First-principles data

Q: What does vdW-DF3-opt1 give for substitutional indium on the tin site in tetragonal Pd-Ni-Sn compound PdNi2Sn (space group P4/mmm, #123) (25% In)?
A: The electronic DOS in a window of about ±0.4 eV centered on the Fermi energy is 0.950 states/eV per atom.

Task: estimate the r2SCAN result for substitutional aluminum on the magnesium site (site 1 of 3) in monoclinic Mg3CdZn2S6 (magnesium cadmium zinc sulfide) (space group Cm, #8) (1 in 9).
Answer: substitution energy 2.48 eV

Q: What does r2SCAN+SOC give for Cd substituting for Ga (site 1 of 3) in Sr2Pd3AuGa4 (space group P-4m2) (1 in 16)?
A: The electronic DOS in a window of about ±0.4 eV centered on the Fermi energy is 0.467 states/eV per atom.

Task: estimate the optB88-vdW result for L12 CrNi3 (space group Pm-3m).
Answer: electronic DOS in a window of about ±0.4 eV centered on the Fermi energy 1.250 states/eV per atom, DOS spin polarization near EF 63.87 % and maximum spin magnetic moment on a single atom 2.136 μ_B

Task: estimate the r2SCAN result for the (101) tetragonal Pt-Cu-Ga compound PtCuGa4 surface (space group P4/mmm, #123) (10.1 Å film).
Answer: surface energy per unit area 1.03 J/m²

Task: estimate the r2SCAN result for Zn substituting for Pt in L12 Pt3Ag (space group Pm-3m) (1 in 24).
Answer: substitution energy -0.83 eV

Task: estimate the HSE06 result for the (100) surface of Zn7Al (space group I4/mmm) (9.7 Å film).
Answer: workfunction 4.39 eV

Task: estimate the HSE06 result for the (010) monoclinic Ca-Mn-Bi compound CaMn2Bi2 surface (space group P21/m, #11) (6.1 Å film) (remark: not the ground state).
Answer: magnetization M 1.73 μB per atom

Q: What does PET-OMat-S (machine-learned potential) give for In substituting for Ru in B20 RuGe (space group P213) (1 in 16)?
A: The substitution energy is 1.30 eV.

Q: What does PBEsol+D3(BJ) give for the (010) orthorhombic ordered Hg0.2Zn0.8S0.8Se0.2 surface (space group Imm2, #44) (7.8 Å film)?
A: The EA is 3.82 eV.

Task: estimate the r2SCAN result for the (100) surface of YMn2B2 (space group I4/mmm) (3.4 Å film).
Answer: theoretical energy band gap 0.00 eV

Task: estimate the r2SCAN+D3(BJ) result for Na substituting for Si in YSi2 (space group P6/mmm) (2.78% Na).
Answer: electronic DOS in a window of about ±0.4 eV centered on the Fermi energy 0.490 states/eV per atom

Task: estimate the GW (G0W0 from HSE06) result for substitutional lead on the indium site in monoclinic La2ScInO6 (lanthanum scandium indium oxide) (space group P21/c, #14) (1 in 4) (remark: doubtful).
Answer: theoretical largest energy gap near the Fermi level 2.459 eV

Q: What does HSE06 give for neutral molybdenum on the nickel site (next to 12 Ni) in cubic Mo-Ni compound MoNi7 (space group Fm-3m, #225) (32-atom cell, Ni-rich) (remark: doubtful: it includes the strain energy of another functional's geometry)?
A: The defect formation enthalpy ΔHf is 1.03 eV.

Q: What does r2SCAN give for orthorhombic RbKAgP (rubidium potassium silver phosphide) (space group Amm2, #38)?
A: The unit-cell edge length a is 6.023 Å, the length of lattice vector b is 10.10 Å and the cell length c is 7.836 Å.

Q: What does PBEsol give for tetragonal Zr-Au-Al compound Zr2AuAl2 (space group P4/mbm, #127)?
A: The enthalpy of formation is -0.60 eV atom⁻¹.

Q: What does PBEsol give for tetragonal Sr2MnAsO6 (space group I4/m, #87)?
A: The theoretical E_gap (HOMO-LUMO) is 0.000 eV.

Q: What does DSH give for cubic double perovskite strontium aluminum niobate?
A: The theoretical largest energy gap near the Fermi level is 5.797 eV and the theoretical E_gap (HOMO-LUMO) is 5.797 eV.

Q: What does rigid-ion Morse (force field) give for tetragonal ordered Sn0.75Si0.25O2 (space group P-4m2, #115)?
A: The highest zone-center phonon frequency of the computed cell is 984.1 cm⁻¹.

Q: What does TM give for the (001) surface of PtPS (space group P213) (8.7 Å film)?
A: The theoretical energy band gap is 0.00 eV.

Task: estimate the r2SCAN result for a neutral native iridium interstitial in rhombohedral Sc6IrO12 (scandium iridium oxide) (space group R-3, #148) (38-atom cell).
Answer: net spin magnetization integrated over the cell 1 μ_B and maximum spin magnetic moment on a single atom 0.566 μ_B

Task: estimate the HSE06+D3(BJ) result for monoclinic ordered Hf0.25Zr0.75S0.75Se1.25 (space group Cm, #8).
Answer: theoretical largest energy gap near the Fermi level 1.130 eV and theoretical E_gap (HOMO-LUMO) 1.130 eV

Q: What does optB86b-vdW give for a (100)-oriented film of Ti2WB2 (titanium tungsten boride) (about 9 Å thick (on the ordered crystal's own axes), with Hf for the outermost Ti)?
A: The electronic DOS in a window of about ±0.2 eV centered on the Fermi energy is 0.591 states/eV per atom.

Q: What does HSE06 give for In6AlGa3P10 (space group Pm) (remark: doubtful: it includes the strain energy of another functional's geometry)?
A: The E_mix (ref. In3Al2P5 and In3Ga2P5, both R3m) is 0.146 meV/atom.

Task: estimate the mBEEF result for a neutral iron vacancy in tetragonal Hf-Fe-Au compound Hf5Fe2Au (space group I4/mcm, #140) (32-atom cell).
Answer: electronic DOS in a window of about ±0.4 eV centered on the Fermi energy 0.881 states/eV per atom

Task: estimate the r2SCAN result for TiVRu4Ni2 (space group Cmmm).
Answer: volume 12.8 Å3/atom

Q: What does r2SCAN give for substitutional gold on the zinc site in tetragonal La-Ag-Zn compound La4Ag3Zn (space group P4/mmm, #123) (1 in 4)?
A: The unit-cell edge length a is 3.799 Å, the cell length c is 15.23 Å, the doped-site bond distance d_avg, averaged over the 8 nearest neighbours is 3.241 Å and the relative change in volume per atom is 0.121 %.

Task: estimate the B3LYP+SOC result for a neutral Hg-on-Zn antisite (site 2 of 2) in Cd2HgZn2S5 (space group Cm) (30-atom cell).
Answer: theoretical largest energy gap near the Fermi level 2.102 eV and theoretical E_gap (HOMO-LUMO) 2.102 eV

Task: estimate the HSE06 result for substitutional bismuth on the molybdenum site in molybdic oxide-II (12.5% Bi).
Answer: theoretical largest energy gap near the Fermi level 2.642 eV, theoretical E_gap (HOMO-LUMO) 2.642 eV and net spin magnetization integrated over the cell 1 μ_B
In the lab, undoped MoO3 (α) shows a band gap of 3.0 eV (approximate, reported values vary from 2.7 to 3.2 eV).

Task: estimate the HISS+SOC result for a (100)-oriented film of KLiS (potassium lithium sulfide) (about 13 Å thick, with Rb for the outermost K).
Answer: EA 1.06 eV

Task: estimate the HSE06 result for a two-dimensional crystal of MnTeMoO6.
Answer: EA 4.37 eV

Task: estimate the rev-vdW-DF2 result for the (11-20) trigonal Si3CGe2 surface (space group P3m1, #156) (5.5 Å film).
Answer: electronic DOS in a window of about ±0.2 eV centered on the Fermi energy 0.388 states/eV per atom